Simulation summary

With DFT (r2SCAN), we obtain for trigonal rubidium hafnium chloride (Rb$_{2}$HfCl$_{6}$) (space group P$\bar{3}$m1) a calculated minimum direct band gap of 4.546 eV.